Simulation summary

r²SCAN predicts that a (2 0 1) slab of V₆RuTl in Pm3̄ has an E_surf of 2.39 J m⁻².
r²SCAN predicts that the (100) surface of Ba2ZnAs2 in Ibam has an E_surf of 0.36 J m⁻².
r2SCAN+rVV10 predicts that a (1 0 3) slab of MnS₂ (manganese disulfide) in I4̄2d has an E_surf of 0.22 J m⁻².
r2SCAN+U gives a (0 2 1) slab of Mg₃Ni₂Mn₃O₈ in C222 an E_surf of 1.32 J m⁻².
r²SCAN gives the (011) surface of BaCrS3 in Immm an E_surf of 0.21 J m⁻².
r2SCAN+rVV10 predicts that the (31-1) surface of Cs2Cd3S6 in C2/c has an E_surf of 0.34 J m⁻².
r2SCAN+U predicts that a (0 0 1) slab of brannerite-type manganese metavanadate has an E_surf of 0.68 J m⁻².
r²SCAN predicts that a (0 0 1) slab of Sr₂FeTi₂N₅ in Immm has an E_surf of 1.15 J m⁻².